Compound, Symmetry, Functional, Result
Cu₂RhZr₃, No. 65, r2SCAN meta-GGA, mean Bader charge (Zr) 1.38 e; mean Bader charge (Rh) -1.84 e; mean Bader charge (Cu) -1.15 e
C20H14Br2, P21/c, r2SCAN+rVV10, distance to the next valence band 0.00 eV